We ran r2SCAN on CGeSi3 (#12) and found that its average of the 4 shortest interatomic distances from the C site is 1.949 Å.